Simulation summary

We ran PBEsol on Nb₃Ir (space group Pm-3n) (-1.2% biaxial strain in the (001) plane) and found that its energy relative to the unstrained structure is 8.543 meV atom⁻¹ and its mean in-plane stress σ∥ (positive = tensile) is -6.440 GPa.

We ran PET-MAD-S 1.6 (machine-learned potential) on a sheet of GeSb2SeTe3 (+3% biaxial strain in its plane) and found that its energy relative to the unstrained structure is 10.52 meV atom⁻¹ and its average in-plane stress σ2D (+ tensile, − compressive) is 2.539 N/m.

We ran PET-OMat-S+D3(BJ) (machine-learned potential) on Ba₂ZrTiO₆ (space group Fm-3m) (+0.5% uniaxial strain along [110]) and found that its energy relative to the unstrained structure is 0.271 meV atom⁻¹ and its uniaxial stress σ (positive in tension) is 1.237 GPa.

We ran GFN1-xTB (tight binding) on CoNi₃Si₈ (space group Pmmm) (-1% biaxial strain in the (001) plane) and found that its energy relative to the unstrained structure is 1.108 meV atom⁻¹ and its mean in-plane stress σ∥ (positive = tensile) is -1.355 GPa.

We ran PBE on a sheet of In3Al2GaSe6 (+1.5% uniaxial strain along a shortest lattice vector) and found that its energy relative to the unstrained structure is 1.202 meV atom⁻¹ and its in-plane uniaxial stress (+ tensile, − compressive) is 0.792 N/m.

When Cs₂Nb₂I₃Br₃ (space group Amm2) (+0.5% biaxial strain in the (001) plane) is calculated with LDA, the energy relative to the unstrained structure is 0.208 meV atom⁻¹ and the mean in-plane stress σ∥ (positive = tensile) is 0.206 GPa.

When In₂AlGaO₆ (space group R3) (-1% biaxial strain in the (0001) plane) is calculated with PBEsol, the energy relative to the unstrained structure is 3.061 meV atom⁻¹ and the mean in-plane stress σ∥ (positive = tensile) is -4.374 GPa.

When NbTi₃Si₂Ge₂ (space group Pmmm) (+2.25% uniaxial strain along [010], other dimensions held) is calculated with PBEsol, the energy relative to the unstrained structure is 3.199 meV atom⁻¹ and the uniaxial stress σ (positive in tension) is 3.709 GPa.